{"compound": "HgO (mercury oxide)", "space_group": "Cmcm, No. 63", "method": "r2SCAN+rVV10", "heat of formation [eV atom⁻¹]": -0.39, "experimental value": "HgO (montroydite, Pnma): formation enthalpy = -21.71 kcal/mol (red form)"}
{"compound": "Cl4CrKTl", "space_group": "P21, No. 4", "method": "r2SCAN+rVV10", "heat of formation [eV atom⁻¹]": -1.63}
{"compound": "CoScSiZr", "space_group": "Amm2, No. 38", "method": "r²SCAN", "heat of formation [eV atom⁻¹]": -0.58}
{"compound": "Al2CsO4Tl", "space_group": "F-43m, No. 216", "method": "HSE", "heat of formation [eV atom⁻¹]": -2.35}
{"compound": "NiO2Rb2", "space_group": "I4/mmm, No. 139", "method": "r²SCAN", "heat of formation [eV atom⁻¹]": -1.30}
{"compound": "spinel MgO4Rh2", "space_group": "Fd-3m, No. 227", "method": "r2SCAN+U", "heat of formation [eV atom⁻¹]": -1.58}
{"compound": "BeCu2GeTe4", "space_group": "I-4, No. 82", "method": "r2SCAN+rVV10", "heat of formation [eV atom⁻¹]": -0.19}
{"compound": "AgO (silver monoxide)", "space_group": "Pm-3n, No. 223", "method": "r²SCAN", "heat of formation [eV atom⁻¹]": -0.12, "experimental value": "Ag2O2 (P21/c): formation enthalpy = -24.3 kJ/mol (single crystal, 298 K)"}